Ge with an initial P concentration of 2×10²⁰ cm⁻³ to a depth of 30 nm and a bulk Ga concentration of 1×10¹⁷ cm⁻³ after 10000 s of diffusion at 580 °C / r2SCAN solubilities by mass action, with pair-diffusion equations / N_active at the surface 2.23 10¹⁹ cm⁻³
20-µm-thick zinc-blende BP drift layer with a doping concentration of 3×10¹⁵ cm⁻³ / Band-to-band tunnelling model with HSE06 gap and PBE momentum matrix elements (remark: an upper limit) / common logarithm of the tunnelling current at the onset of breakdown -20 A/cm²
AlB2-type ThNi2 / r2SCAN+rVV10 / density 10.81 g/cm3 / formation energy ΔE_cp relative to the most competing phases 42 meV per atom / cohesion energy 5.77 eV per atom / Fermi-level density of states 1.08 per eV per atom
tetragonal I2 Te2 Zn3 (I-42d) / r2SCAN+rVV10 / magnetization M 0.00 μ_B/atom
CsIr2Sb2 (I4/mmm), (001) surface, another cut / r²SCAN / γ_surf 0.45 J/m^2
tetragonal Ir2 Si2 Zr1 (P4/nmm) / r²SCAN / magnetization M 0.00 μ_B/atom
HfO2: monoclinic HfO2 with 1 O and 3 H added, in charge state −1, structure b96907 / our DFT code (PBEsol) / ΔE vs. initial structure -2.49 eV
orthorhombic F4 Sr1 Zn1 (Cmc21) / r²SCAN / formation enthalpy -3.40 eV per atom
tetragonal ordered CuI0.5Br0.5 (P4/nmm) / HSE06+D3 / theoretical minimum direct band gap 2.52 eV / density 6.09 g/cm3 / formation energy ΔE_cp relative to the most competing phases 25 meV per atom
LaHo2Ni2 (C2/m) / r²SCAN / formation enthalpy -0.31 eV per atom
monoclinic Ac1 Pt1 Sn1 (P21/c) / r2SCAN+rVV10 / magnetization M 0.00 μ_B/atom
orthorhombic aluminum antimonate (Pnc2) / r2SCAN+rVV10 / density 5.88 g/cm3 / cohesion energy 5.34 eV per atom
ThOsIrSiP (P4/nmm), (001) surface / PET-MAD, on structures that it relaxed and DFT didn't (remark: on the Th side of (001), with the saddle 0.74 eV below the gas) / N2 dissociation barrier starting from the gas-phase molecule, with energies and relaxed structures from a machine-learned interatomic potential 0.00 eV
10^16.89 cm⁻³ P-doped ZnTe from growth at 1000 °C and anion share 0.31 / VASP (PBEsol) / log₁₀ of the valence-band hole concentration in cm⁻³ 18.61 / acceptor ionization energy 0.0447 eV / common logarithm of the compensating charge per cubic centimetre 14.15 / supersaturation (μ − μ_sat) -1.25 eV
rhombohedral Al1 Mg1 O4 Sc1 (R3m) / r²SCAN / density 3.54 g/cm3 / formation energy ΔE_cp relative to the most competing phases 54 meV per atom / cohesion energy 6.33 eV per atom
tetragonal Au4 Rb1 Sn5 (I-4), (321) surface / r²SCAN / γ_surf 0.40 J/m^2
tetragonal Na1 P2 Rh1 Ru1 (I-4m2) / r2SCAN+rVV10 / density 6.25 g/cm3 / cohesion energy 4.90 eV per atom / Fermi-level density of states 0.253 per eV per atom
rhombohedral As2 Sn2 Sr1 (R-3m) / HSE / theoretical band gap E_g 0.00 eV
orthorhombic La1 N2 Th1 (Pmmn) / r²SCAN / cell volume per atom 17.9 Å³/atom
D022 TaGa3, (112) surface / r²SCAN / vacuum work function 4.41 eV
hexagonal I1 Lu2 Ni2 (P63/mmc) / r2SCAN+rVV10 / cell volume per atom 21.7 Å³/atom
CdTe: CdTe with 2 Cl added and 3 Te removed, in charge state +2, structure 483948 / r²SCAN / ΔE vs. initial structure -0.10 eV
hexagonal O4 S1 Sc4 Se1 (P-6m2) / HSE / theoretical minimum direct band gap 2.79 eV
10^19 cm⁻³ Li-doped Cu2O from growth at 1020 °C and anion share 0.25 / VASP (PBEsol) / acceptor ionization energy 0.145 eV